BaSc2O4 (I41/amd), Cl substituting for O, 1 in 16 by mBEEF → total spin moment per cell 0.999 μB, maximum local spin moment 0.290 μB
GeSb2Se2Te2 (R-3m, No. 166) by MACE-MPA-0 (machine-learned potential) → lowest zone-center optical phonon frequency (negative if imaginary) 18.21 1/cm